DFT results

Q: What does RPBE//rev-vdW-DF2 give for the dissociation of adsorbed N$_{2}$H$_{4}$ into adsorbed NH$_{2}$NH and H on Rh(211) at an EtCp precoverage of 1.7 nm⁻² (1.78 nm² cell) (remark: the clean surface's cell may differ in width)?
A: The energy of the transition state less that on the clean surface, both relative to the gas is 0.32 eV.

Task: estimate the RPBE//rev-vdW-DF2 result for the elementary step HCOOH* → CHOH* + O* on Ru(0001) precovered with 1.3 cyclopentadienyl groups per nm² (1.59 nm² cell) (remark: the clean surface's cell may differ in width).
Answer: energy of the transition state less that on the clean surface, both relative to the gas 0.18 eV